Calculated properties

MgLaCu$_2$ [No. 225] by HISS (remark: without LO-TO splitting) => highest zone-center phonon frequency 196 cm-1
ZnSbS$_3$ [No. 12] by DFT-LDA (remark: without LO-TO splitting) => highest zone-center phonon frequency 344 cm-1
Hf2Sn [Cmmm] by DFT (PBEsol) => bulk modulus 119 GPa
HgScAu$_2$Si$_2$ [No. 187] by HSE06 hybrid DFT => lowest optical phonon at the zone centre (negative if imaginary) 65.22 cm⁻¹